## amorphous SiO2 with 4.1 OH per nm², reaction O-H* + HfCpCl3 → O-HfCl3* + CpH (HfCpCl3 = trichloro(cyclopentadienyl)hafnium), 1.45 nm² cell, gas at 10 Pa
transition-state theory on r²SCAN+rVV10 results
remark: this method missed its lab check on sticking probabilities; includes a surface proton's move; one patch of a glass that a learned potential made; the adsorbed and transition states count from slightly different forms of the surface; the reference surface relaxed to a lower form; the slab has a lower form; with estimated vibrations
log10 of the net rate per site in s⁻¹ at 150 °C, ignoring competing reactions: -2.3
log10 of the net rate per site in s⁻¹ at 250 °C, ignoring competing reactions: -2.4
log10 of the net rate per site in s⁻¹ at 350 °C, ignoring competing reactions: -2.4
log10 of the net rate per site in s⁻¹ at 450 °C, ignoring competing reactions: -2.4